According to PET-OMAD-S (machine-learned potential), Cu3AgO2 [R-3m] (remark: doubtful: the cell and its end members may not have kept one structure) has a ΔE$_{mix}$ vs. Pn$\bar{3}$m Cu$_2$O and Pn$\bar{3}$m Ag$_2$O of -34.49 meV per atom.